Simulation summary

Within r²SCAN on r²SCAN+rVV10 geometries, the reaction B-O + H2 → B-H + H-O of one molecule with one B-O bond in BSG oxide with a 4:15 B-to-Si atomic ratio (simulation cell Si30B8O72) (at one 1.38 Å bond picked for a low product, with the attacked B bonded to 3 O, and the leaving O to 2 B at an angle of 130° to the bond) (remark: the same calculation in r2SCAN+rVV10 missed its lab check on reaction energies; the glass is a bond-switching model) is found to have a reaction energy (from the free gas and the empty glass, negative if favourable) of 0.44 eV.
Ti(CH2)Cl3(ads) → TiCl3(ads) + CH2(ads) on C54-TiSi2(131), Si/Ti-terminated, Miller indices referred to axes a < b < c was studied in optB88-vdW//rev-vdW-DF2 (remark: this method puts whole depositions too far uphill), where its reaction energy (each species adsorbed separately) equals -0.64 eV.
the reaction Si2H6* + F* → SiH3SiH2* + HF* on Mo(110) precovered with 7.1 F per nm² (1.12 nm² cell) was studied in optB88-vdW//rev-vdW-DF2 (remark: not checked against measurements; the layer rearranges into a higher form than its reference, and a lower one may exist; an adsorbate has partly split; an adsorbed state may be short-lived; it may split as it lands), where its reaction energy (each species adsorbed separately) equals 1.09 eV.
the decomposition Mo(CO)5* → Mo(CO)4* + CO* on MoSi2(110) (tetragonal, Mo/Si-terminated) was studied in RPBE//rev-vdW-DF2 (remark: this method puts whole depositions too far uphill; a pose with a barely broken bond is lower; a ligand is bound by another atom than usual), where its reaction energy (each species adsorbed separately) equals -1.10 eV.
Within rev-vdW-DF2, the reaction Hf(N(CH3)2)3(Cp)* → Hf(N(CH3)2)2(Cp)* + N(CH3)2* on Si-terminated HfSi(210) (axes b < c < a) (remark: this method puts whole depositions too far uphill) is found to have a reaction energy (each species adsorbed separately) of -1.54 eV.
Within r²SCAN+rVV10, the reaction O-H* + AlCl3 → O-AlCl2* + HCl (first ligand exchange) on hydroxylated monoclinic ZrO2(-111), with 2.3 terminal OH, 2.3 bridging OH and 2.3 H2O per nm² (1.33 nm² cell) (remark: not checked against measurements; other bonds change too) is found to have a reaction energy (from the separated reactants to the separated products) of -2.10 eV, a reaction energy (from the separated reactants to the adsorbed products, before desorption) of -2.77 eV and a desorption energy of the gaseous product of 0.67 eV.
the reaction Co(EtCp)2* + H* → Co(EtCp)* + EtCpH* on Co/Si-terminated CoSi2(110) (EtCpH: 1-ethylcyclopentadiene) was studied in optB88-vdW//rev-vdW-DF2 (remark: this method puts whole depositions too far uphill), where its reaction energy (each species adsorbed separately) equals -1.77 eV.
the reaction C2H6* → 2 CH3* on Al-terminated NiAl(100) was studied in rev-vdW-DF2 (remark: not checked against measurements), where its reaction energy (each species adsorbed separately) equals -1.03 eV.
the fragmentation of adsorbed CHCHCHCHC into CHCHCH and CHC adspecies on Si-terminated Mo5Si3(110) was studied in r²SCAN+rVV10//rev-vdW-DF2 (remark: not checked against measurements), where its reaction energy (each species adsorbed separately) equals 0.20 eV.
Within r²SCAN+rVV10//rev-vdW-DF2, AlH2(N(CH3)3)* → AlH(N(CH3)3)* + H* on Al-terminated Ni2Al3(10-11) (remark: this method puts whole depositions too far uphill) is found to have a reaction energy (each species adsorbed separately) of -0.05 eV.
the reaction Cu(P(CH3)3)(acac)* → Cu(P(CH3)3)* + acac* on Al/Cu-terminated θ-CuAl2(101) (acac: acetylacetonate) was studied in RPBE//rev-vdW-DF2 (remark: this method puts whole depositions too far uphill), where its reaction energy (each species adsorbed separately) equals -1.22 eV.
RuF5* → RuF4* + F* on the Al-terminated RuAl(100) surface with 5.6 CH3/nm² preadsorbed (1.07 nm² cell) was studied in optB88-vdW//rev-vdW-DF2 (remark: this method puts whole depositions too far uphill; the layer rearranges into a higher form than its reference, and a lower one may exist), where its reaction energy (each species adsorbed separately) equals -1.67 eV.
Within rev-vdW-DF2, the reaction Si2H6* → SiH3SiH2* + H* on Ru(10-15) precovered with 8.9 O per nm² (1.35 nm² cell) (remark: not checked against measurements; it may split as it lands; the layer rearranges into a higher form than its reference, and a lower one may exist; an adsorbate has partly split; an adsorbed state may be short-lived; the search may have missed a lower arrangement of the layer) is found to have a reaction energy (each species adsorbed separately) of -1.23 eV.
the reaction Si2H6* + F* → SiH3SiH2* + HF* on Ir(211) precovered with 12.8 F per nm² (1.09 nm² cell) was studied in RPBE//rev-vdW-DF2 (remark: not checked against measurements; the layer rearranges into a higher form than its reference, and a lower one may exist; a pose with a barely broken bond is lower; an adsorbed state may be short-lived; it may split as it lands; an adsorbate has partly split), where its reaction energy (each species adsorbed separately) equals -0.83 eV.
Within rev-vdW-DF2, COH(ads) → CO(ads) + H(ads) on Al-terminated D023-ZrAl3(110) (remark: not checked against measurements) is found to have a reaction energy (each species adsorbed separately) of -0.93 eV.
Within RPBE//rev-vdW-DF2, N2H4* decomposition to NH2NH* + H* over Rh(211) in the presence of coadsorbed ethylcyclopentadienyl (EtCp) at 1.7 nm⁻² (1.78 nm² cell) (remark: not checked against measurements) is found to have a reaction energy (each species adsorbed separately) of -0.37 eV.
The reaction Si-O + NH3 → Si-NH2 + H-O of one molecule with one Si-O bond in amorphous-phase CaMgSi2O6 (lowest found in a search over such bonds) was studied in rev-vdW-DF2 on r²SCAN+rVV10 geometries (remark: the same calculation in r2SCAN+rVV10 missed its lab check on reaction energies; a learned potential made the glass; the search is unsure in glasses with a metal), where its reaction energy (from the free gas and the empty glass, negative if favourable) equals 0.06 eV.
Within optB88-vdW//rev-vdW-DF2, the bond scission of adsorbed PtF3 that gives PtF2* and F* on platinum (111) (remark: this method puts whole depositions too far uphill) is found to have a reaction energy (each species adsorbed separately) of 0.32 eV.
The reaction B-N + HCl → B-Cl + H-N of one molecule with one B-N bond in amorphous sp²-BN (at one 1.44 Å bond picked for a low transition state, with the attacked B bonded to 3 N, and the leaving N to 3 B at angles of 106° and 112° to the bond) was studied in r²SCAN on r²SCAN+rVV10 geometries (remark: the same calculation in r2SCAN+rVV10 missed its lab check on reaction energies; the glass is a bond-switching model), where its reaction energy (from the free gas and the empty glass, negative if favourable) equals -1.00 eV.
Within r²SCAN+rVV10//rev-vdW-DF2, CHCHC* → CHC* + CH* over CsCl-type RuSi(110) terminated by Ru and Si, Si precoverage 14.4 nm⁻² (0.97 nm² cell) (remark: not checked against measurements; the surface itself rearranges; an adsorbed state may be short-lived; the products may have a lower form, or attract) is found to have a reaction energy (each species adsorbed separately) of 0.12 eV.
the elementary step CH2CN* → CH2* + CN* on HfN(100) with mixed Hf/N termination was studied in r²SCAN+rVV10//rev-vdW-DF2 (remark: not checked against measurements), where its reaction energy (each species adsorbed separately) equals 0.50 eV.
The etch step (*Ge)(*GeH)GeF2 → the surface without it + GeF2(g) (GeF2 leaving; once the site has reacted with 1 HF) on Ge(110), with one H on each top Ge atom (1.36 nm² cell) was studied in HSE06-D3(BJ)//r²SCAN+rVV10 with a ωB97M-V cluster correction (remark: not checked against measurements), where its reaction energy (to the adsorbed products, before desorption) equals 0.76 eV.
The etch step *OH + *OH → *O + H2O(g) (H2O forming from OH and a neighbouring OH; once the site has reacted with 2 HF) on bare monoclinic WO3(001) (1.08 nm² cell) was studied in RPBE//r²SCAN+rVV10 (remark: not checked against measurements; the initial surface may have a lower form), where its reaction energy (to the separated products) equals 1.08 eV and its reaction energy (to the adsorbed products, before desorption) equals -0.38 eV.
The etch step (*Si)(*SiH)Si(OH)2 + H2O(g) + NH3(g) → (*Si)Si(OH)3 + *SiH2 + NH3(g) (H2O breaking the Si-Si chain bond, with NH3 as the proton's relay; once the site has reacted with 1 H2O) on H-terminated Si(110) (one H per surface Si atom) (1.25 nm² cell) was studied in HSE06-D3(BJ)//r²SCAN+rVV10 (remark: not checked against measurements; other bonds change too), where its reaction energy (from the separated reactants to the separated products) equals -0.19 eV, its reaction energy (from the separated reactants to the adsorbed products, before desorption) equals -0.32 eV and its desorption energy of the gaseous product equals 0.13 eV.
Within HSE06-D3(BJ)//r²SCAN+rVV10 with a ωB97M-V cluster correction, the reaction O-H* + O-AlMe2* → (O)2AlMe* + CH4 (later ligand exchange; following O-H* + AlMe3 → O-AlMe2* + CH4; the grafted Al is bonded to one O and one OH of the surface) on α-cristobalite SiO2(101) with 4.9 single silanols per nm² (1.63 nm² cell) (remark: not checked against measurements) is found to have a reaction energy (to the separated products) of -0.68 eV, a reaction energy (to the adsorbed products, before desorption) of -0.90 eV and a desorption energy of the gaseous product of 0.21 eV.
Within RPBE//rev-vdW-DF2, the elementary step Si3H8(ads) + Br(ads) → SiH3SiH2SiH2(ads) + HBr(ads) on Si-terminated NbSi2(10-12) at a precoverage of 6.5 Br nm⁻² (1.53 nm² cell) (remark: not checked against measurements; the surface itself rearranges; an adsorbed state may be short-lived) is found to have a reaction energy (each species adsorbed separately) of 0.72 eV.
Within r²SCAN+rVV10//rev-vdW-DF2, scission of Si3H8* into SiH3SiH2* and SiH3* on Si-terminated WSi2 (112) in its tetragonal form, precovered with 14.5 silicon atoms per nm² (1.24 nm² cell) (remark: not checked against measurements; the surface itself rearranges; the layer rearranges into a lower form than its reference; an adsorbed state may be short-lived; the search may have missed a lower arrangement of the layer) is found to have a reaction energy (each species adsorbed separately) of -1.60 eV.
Within r²SCAN+rVV10//rev-vdW-DF2, SiH3CH3* → SiH2CH3* + H* on Ni/Si-terminated NiSi(111) with 5.2 preadsorbed CH3 per nm² (1.16 nm² cell) (remark: not checked against measurements) is found to have a reaction energy (each species adsorbed separately) of -0.29 eV.
Within PBE0-D3(BJ) on r²SCAN+rVV10 geometries, the reaction Ta-O + H2S → Ta-SH + H-O of one molecule with one Ta-O bond in amorphous-phase Ta2O5 (at one 1.9 Å bond picked as typical, with the attacked Ta bonded to 6 O, and the leaving O to 2 Ta at an angle of 141° to the bond) (remark: the same calculation in r2SCAN+rVV10 missed its lab check on reaction energies; a learned potential made the glass; other bonds change too; the search is unsure in glasses with a metal; the attacked bond doesn't fully break) is found to have a reaction energy (from the free gas and the empty glass, negative if favourable) of 1.50 eV.
The etch step *TiCl + HCl(g) → *TiCl-Cl + H (on 1 O) (HCl splitting its H-Cl bond; once the site has reacted with 1 HCl) on pristine anatase TiO2(001) (1.28 nm² cell) was studied in r²SCAN+rVV10 (remark: not checked against measurements; other bonds change too; the product isn't quite the equation's; the surface is metastable, as it has a lower form), where its reaction energy (from the separated reactants to the product) equals -0.76 eV.
The reaction O-H* + O-W(NtBu)2(NMe2)* → (O)2W(NtBu)2* + HNMe2 (later ligand exchange; following O-H* + W(NtBu)2(NMe2)2 → O-W(NtBu)2(NMe2)* + HNMe2; the grafted W is bonded to one O and two OH of the surface) on α-Al2O3(0001) hydroxylated to 15.3 bridging OH/nm² (1.37 nm² cell) was studied in r²SCAN+rVV10 (remark: not checked against measurements; other bonds change too), where its reaction energy (to the separated products) equals 1.69 eV and its desorption energy of the gaseous product equals 1.70 eV.
the reaction Al(CH3)3I* + Cu* → Al(CH3)2I* + Cu(CH3)* on Cu(111) was studied in optB88-vdW//rev-vdW-DF2 (remark: this method puts whole depositions too far uphill; an adsorbate has partly split), where its reaction energy (each species adsorbed separately) equals -0.41 eV.